First-principles data

At the PBEsol level, ScHf2Fe9 (R-3m) (+4.5% biaxial strain in the (0001) plane) shows a lattice constant a of 5.008 Å, a lattice constant c of 22.62 Å, a density of 9.170 g/cm³, a mean distance to the nearest neighbour of 2.491 Å, a shortest distance from Hf to its first shell of neighbours of 2.813 Å and a longest distance from Hf to its first shell of neighbours of 3.214 Å.
At the r2SCAN level, Pt₂Ag₅Au₅ (Pmmm) (uniaxial [010] strain of -2%) shows a longest distance from Au to its first shell of neighbours of 2.925 Å and a mean transverse strain of 0.860 %.
At the MACE-MPA-0 (machine-learned potential) level, Sr₂PbSb₂ (Cmc2₁) (remark: without LO-TO splitting) shows a highest zone-center phonon frequency of 127 cm⁻¹.
At the PET-OMat-S (machine-learned potential) level, ordered GeSe₀.₅S₁.₅ (Pmc2₁) (remark: without LO-TO splitting) shows a highest zone-center phonon frequency of 456 cm⁻¹.
According to LDA, Sr₂Ti₂As₂OF₂ (I4/mmm) (at the lattice parameters of Sr₂Ti₂Sb₂OF₂) has a density of states within about 0.2 eV of the Fermi level of 0.435 states/eV per atom.
At the PBEsol level, Mn3Pb (P63/mmc) (at 2 GPa) shows an elastic constant C13 of 102.9 GPa, an elastic constant C33 of 285.1 GPa, an elastic constant C44 of 62.39 GPa, a largest spin moment on one atom of 1.585 μB, a Poisson's ratio (Hill average) of 0.312 and a longitudinal speed of sound in a polycrystal of 4.506 km/s.
At the r2SCAN level, In₂Al₄As₅P (P3m1) shows a bulk modulus of 71 GPa.
At the PET-MAD-S 1.6 (machine-learned potential) level, ordered Mg₀.₅Cd₀.₂₅Zn₀.₂₅Te (Cm) (remark: without LO-TO splitting) shows a highest zone-center phonon frequency of 274 cm⁻¹.
According to SevenNet-l3i5 (machine-learned potential), ordered TiTe₀.₅Se₀.₅ (P6̄m2) has a bulk modulus of 96 GPa.
At the BEEF-vdW level, Y₆Cu₆InGe₂ (C2/m) (under an applied pressure of 15 GPa) shows a theoretical band gap of 0.00 eV.
According to r2SCAN, In₂AlP₃ (C2/m) has a lattice constant a of 6.120 Å, a lattice constant b of 4.485 Å, a lattice constant c of 8.733 Å, a density of 4.879 g/cm³, a mean distance to the nearest neighbour of 2.517 Å and a β of the conventional cell of 97.06 °.
According to SevenNet-l3i5+D3(BJ) (machine-learned potential), AgSe₂O₅ (C2/c) has a shear modulus (Hill average) of 11.27 GPa, a Young's modulus (Hill average) of 28.43 GPa and a Poisson's ratio (Hill average) of 0.261.
At the HLE17 level, FeTaTe₃ (P2₁/m) (non-spin-polarized) shows a density of states within about 0.2 eV of the Fermi level of 0.638 states/eV per atom.
In experiments on GeS2 (orthorhombic, Fdd2), the density is 2.94 g/cm³ (287 K). At the r2SCAN+D3(BJ) level, 1T-germanium disulfide shows a density of 3.858 g/cm³, a mean distance to the nearest neighbour of 2.401 Å, a lattice constant a of 3.405 Å, a lattice constant c of 5.862 Å and a shortest distance from Ge to another atom of 2.401 Å.
According to r2SCAN, PbSn₃TeSe₃ (Amm2) has a volume of 29.7 Å³ per atom.
According to r2SCAN, Cr₂FeGaN (P4/mmm) (-1.2% (001) biaxial strain) has a net magnetic moment of 1.42 μB per atom.
According to HSE06, ordered Hg₀.₄Mg₀.₆S₀.₈Se₀.₂ (I4̄m2) has a lattice constant a of 4.135 Å, a lattice constant c of 28.82 Å, a density of 4.593 g/cm³ and a mean distance to the nearest neighbour of 2.490 Å.
According to r2SCAN, Ta₅Sn₂C₃ (R3̄m) has a density of states within about 0.2 eV of the Fermi level of 0.440 states/eV per atom.
According to r2SCAN, Ca2Fe2N3 (C2/m) (-0.8% uniaxial strain along [010]) has a theoretical band gap of 0.00 eV.
According to r2SCAN, ordered Zr₁.₅Ti₀.₅InC (P3m1) has a formation energy of -0.83 eV per atom.
At the r2SCAN level, Mg₂Pd₂TeSeO₁₂ (C2) shows a hole mass (harmonic mean over directions) of 2.560 m_e.
According to r2SCAN, ordered Cs₀.₅Rb₀.₅CdSb₀.₅As₀.₅ (P1) has an energy relative to the Imm2 order of 0.311 meV/atom.
At the r2SCAN level, NbSnPtSe6 (R3) (remark: doubtful: it includes the strain energy of another functional's geometry) shows a formation energy of -0.53 eV per atom.
According to r2SCAN, Hf₂S₃ (C2/m) has a density of 7.664 g/cm³, a lattice constant a of 6.191 Å, a lattice constant c of 6.268 Å, a β of the conventional cell of 109.2 ° and a mean distance from the Hf site to its 6 nearest neighbours of 2.553 Å.